DFT results

MgSnP2 (space group I-42d), temperature: 300, grain: 20, mass of: Mg, mass: 112.4 by Boltzmann equation in r2SCAN+rVV10, with Mg's mass set to 112.4 => wave-like tunneling fraction of the lattice thermal conductivity at 300 K from the Boltzmann transport equation in r2SCAN with the mass of one element altered 0.53 %, r2SCAN BTE 4ph share of heat-carrying phonon scattering at T = 300 K with mass substitution on one element 12.6 %, mean free path Λ50 at which the normalized cumulative κ_lat reaches 0.5 (r²SCAN BTE, one element's mass modified, T = 300 K) 373.0 nm, κL along a at 300 K (BTE, r2SCAN, one element's mass modified) 23.23 W/m·K, b-axis lattice thermal conductivity at 300 K (BTE, r2SCAN) with the atomic mass of one element changed 23.23 W/m·K, κL along c at 300 K (r2SCAN BTE, mass of one atomic species changed) 25.45 W/m·K
AgZn2GaSe4 (space group I-42m) by QSGW => calculated band-gap energy 2.56 eV
Y3ScS6 (space group R3) by DFT (r2SCAN) => r2SCAN-BTE phonon thermal conductivity at 300 K, maximised over all directions 4.95 W/m·K
In3AlN4 (space group Cm) by a fit to the RPA's screening (on r2SCAN's bands) => inverse screening length μ 1.33 Å⁻¹